Computed values

compound & symmetry & theory & Curie Weiss temperature [K] \\
\hline
C₈H₁₆CuN₈Ni & P1̄ & r2SCAN+rVV10 & 0.092 \\
Li₂MoOF₅ & Cm & r2SCAN+U & 1.9 \\
palladium chromium titanium oxide PdCrTiO₆ & P4₂nm & r2SCAN & 25 \\
cobalt iron chromium oxide CoFeCrO₄ & P4₁22 & r2SCAN & -476 \\